Simulation summary

According to r²SCAN with semicore states, an O atom (bonded to 4 In at 2.16 to 2.23 Å) in amorphous InGaZnO4 of low density (5.24 g/cm³) (defect-free, quenched sample 8) (remark: such values missed their lab check; a learned potential made the glass) has a C_Q(¹⁷O) of 1.77 MHz.